DFT results

* AgIn2 in Fm-3m: r²SCAN formation enthalpy -0.07 eV per atom
* Tl6WO12 in R-3: r²SCAN formation enthalpy -1.11 eV per atom